In4NAs2Sb (space group R3m) by r²SCAN+rVV10 → mean density of states in a window of roughly ±0.2 eV centred on EF 0.097 states/eV per atom
NaIn3P2Te2 (space group P-4m2) by GGA-PBEsol (remark: doubtful: the gap is so narrow that the bands may be inverted) → electron effective mass 0.08 m₀
LaSb2O4Br (space group P4/mmm) by MACE-MPA-0 (machine-learned potential) → formation energy per atom -2.1 eV/atom
K2RhO2F (space group P-3m1) by GGA-PBEsol → B0 96 GPa
CuIn2 (space group I4/mcm), at the lattice parameters of AuIn2 by GGA-PBEsol → mean density of states in a window of roughly ±0.2 eV centred on EF 0.399 states/eV per atom
Na2SnGeI6 (space group R3) by LDA → formation energy per atom -1.0 eV/atom
MgSi2 (space group R-3m) by GGA-PBEsol → atomic volume 19 Å3/atom
LaCuZn2 (space group R3m), at the lattice parameters of LaPtZn2 by HSE12s → mean density of states in a window of roughly ±0.2 eV centred on EF 0.690 states/eV per atom, ⟨vF⟩ 3.911 10⁵ m/s